{"formula": "CoCr(BO3)2", "sg": "R-3, No. 148", "xc": "r2SCAN+U shifted to the HSE06 gap", "refractive index at 589 nm (E ⊥ c)": 2.20, "real part of the refractive index for E ∥ c at 589 nm": 2.10}
{"formula": "Sr2Zn2O2TeS", "sg": "P3m1, No. 156", "xc": "r2SCAN shifted to the HSE06 gap", "refractive index at 589 nm (E ⊥ c)": 2.39, "real part of the refractive index for E ∥ c at 589 nm": 2.19}
{"formula": "NaNpO4", "sg": "Cmmm", "xc": "r2SCAN shifted to the HSE06 gap", "RI at 589 nm (along a)": 2.14, "refractive index along the b axis at 589 nm": 1.94, "real part of the refractive index for E ∥ c at 589 nm": 2.74}
{"formula": "Sr2Ca2SbAsO", "sg": "I4mm, No. 107", "xc": "r2SCAN+rVV10 shifted to the HSE06 gap", "refractive index at 589 nm (E ⊥ c)": 2.99, "real part of the refractive index for E ∥ c at 589 nm": 2.96}
{"formula": "2H-gallium(III) antimonide", "xc": "r2SCAN+rVV10 shifted to the HSE06 gap", "refractive index at 589 nm (E ⊥ c)": 4.59, "real part of the refractive index for E ∥ c at 589 nm": 4.38, "expt.": "GaSb (F-43m): refractive index = 3.92 (at the band-gap energy), refractive index = 3.8 (optical region)"}
{"formula": "FrSc(SeO4)2", "sg": "P-3, No. 147", "xc": "r2SCAN shifted to the HSE06 gap", "refractive index at 589 nm (E ⊥ c)": 1.67, "real part of the refractive index for E ∥ c at 589 nm": 1.68}
{"formula": "PbAl4O7", "sg": "Pmn2_1, No. 31", "xc": "r2SCAN shifted to the HSE06 gap", "RI at 589 nm (along a)": 1.76, "refractive index along the b axis at 589 nm": 1.76, "real part of the refractive index for E ∥ c at 589 nm": 1.74}
{"formula": "CsK2PbCl5", "sg": "Immm, No. 71", "xc": "r2SCAN+rVV10 shifted to the HSE06 gap", "RI at 589 nm (along a)": 1.82, "refractive index along the b axis at 589 nm": 1.72, "real part of the refractive index for E ∥ c at 589 nm": 1.75}
{"formula": "AgPaSiO5", "sg": "C2/c, No. 15", "xc": "r2SCAN shifted to the HSE06 gap", "n(589 nm) at 17° from the a axis": 1.85, "refractive index along the b axis at 589 nm": 1.89, "n at 589 nm along the indicatrix axis 45° from the crystallographic c axis": 1.91}
{"formula": "neptunium(III) chloride (NpCl3)", "sg": "Cmcm, No. 63", "xc": "r2SCAN+rVV10 shifted to the HSE06 gap", "RI at 589 nm (along a)": 2.07, "refractive index along the b axis at 589 nm": 1.94, "real part of the refractive index for E ∥ c at 589 nm": 2.00}
{"formula": "SrYAgBr6", "sg": "P-31c", "xc": "r2SCAN+rVV10 shifted to the HSE06 gap", "refractive index at 589 nm (E ⊥ c)": 1.90, "real part of the refractive index for E ∥ c at 589 nm": 1.88}
{"formula": "Na3La2TmTe6", "sg": "C2/m", "xc": "r2SCAN+rVV10 shifted to the HSE06 gap", "refractive index along c* at a wavelength of 589 nm": 2.74, "refractive index along the b axis at 589 nm": 2.99, "RI at 589 nm (along a)": 2.99}
{"formula": "Ga2Se5", "sg": "C2/m, No. 12", "xc": "r2SCAN+rVV10 shifted to the HSE06 gap", "n(589 nm) at 56° from the a axis": 2.76, "n at 589 nm along the indicatrix axis 20° from the crystallographic c axis": 3.72, "refractive index along the b axis at 589 nm": 4.34}
{"formula": "V2O4(SO4)", "sg": "Pnma, No. 62", "xc": "r2SCAN+rVV10 shifted to the HSE06 gap", "RI at 589 nm (along a)": 2.30, "refractive index along the b axis at 589 nm": 2.21, "real part of the refractive index for E ∥ c at 589 nm": 2.24}
{"formula": "Fr2AgF6", "sg": "I4/mmm, No. 139", "xc": "r2SCAN shifted to the HSE06 gap", "refractive index at 589 nm (E ⊥ c)": 1.69, "real part of the refractive index for E ∥ c at 589 nm": 1.61}
{"formula": "RbHoSnTe3", "sg": "P2_1/m, No. 11", "xc": "r2SCAN+rVV10 shifted to the HSE06 gap", "refractive index along the b axis at 589 nm": 3.48, "n at 589 nm along the indicatrix axis 16° from the crystallographic c axis": 2.94, "n(589 nm) at 35° from the a axis": 3.20}